Computed values

The (11-20) surface plane of Co-Ni-Cu compound CoNi2Cu5 (space group R3m, No. 160) (5.0-Å-thick slab) was studied in EAM (force field), where its surface energy σ equals 1.86 J/m2.
Within HSE12s, the (110) surface plane of Ta-Tc-Ir-Al compound TaTcIrAl (space group F-43m, No. 216) (10.9-Å-thick slab) (remark: doubtful: it includes the strain energy of another functional's geometry) is found to have a surface energy σ of 3.25 J/m2.